Computed values

[DFT (PBEsol)] LiC in Immm, #71, -1.5% biaxial strain in the (100) plane: calculated widest DOS gap near the Fermi level EF = 3.228 eV, calculated HOMO-LUMO gap = 3.228 eV
[HSE06@PBE] ordered In0.5Ga0.5N in P3m1, #156, (11-20) slab, 5.0 Å thin film: electron affinity = 4.5 eV